DFT results

A surface Mo atom (bonded to H and 10 Mo, and to C of the adsorbate; level with the adsorbate-free surface's top heavy atom; one of 3 alike) beside intact adsorbed Mo(C6H6)2 on adsorbate-free Mo(110) (0.89 nm⁻² coverage) was studied in r2SCAN ΔSCF on r2SCAN+rVV10 geometries (remark: its lab check passed, but had no case like this; partly dissociated, with a bond stretched by over 18%; at best metastable, as a reacted form is lower), where its binding energy of the Mo 3d5/2 photoemission line (zero at the Fermi level, calibrated using one measured line) equals 227.71 eV, its Mo 3d5/2 binding energy shift relative to the substrate peak equals -0.19 eV, its Mo 3d5/2 initial-state shift vs. the substrate line equals -0.10 eV and its core-hole screening contribution to the Mo 3d5/2 BE shift relative to the substrate signal equals -0.09 eV.